## Ag2S3 (space group No. 166)
PET-MAD-S 1.6 (machine-learned potential) results
remark: doubtful: it includes the strain energy of another functional's geometry
formation energy: 0.21 eV atom⁻¹

## C14H24Pb2 (space group No. 12)
DFT-r2SCAN results
remark: doubtful: it includes the strain energy of another functional's geometry
formation energy: 0.02 eV atom⁻¹

## PdTe (space group P63mc)
DFT-HSE06 results
remark: doubtful: it relaxed to a cell whose proportions differ from the given one's by over 8%
formation energy: -0.23 eV atom⁻¹
observed: PdTe (P63/mmc): formation enthalpy = -39 kJ/mol (298 K)

## UFe2P2 (space group No. 129)
DFT (LDA) results
formation energy: -0.94 eV atom⁻¹

## SrLi2Pd (space group Cmcm)
DFT-r2SCAN results
formation energy: -0.32 eV atom⁻¹

## YCoF6 (space group No. 148)
rMS-RPBEl results
remark: doubtful: it includes the strain energy of another functional's geometry
formation energy: -2.76 eV atom⁻¹

## VSn2S4Se2 (space group No. 164)
r²SCAN+D3(BJ) results
formation energy: -0.61 eV atom⁻¹

## KTaSe2 (space group P63/mmc)
DFT (LDA) results
formation energy: -1.02 eV atom⁻¹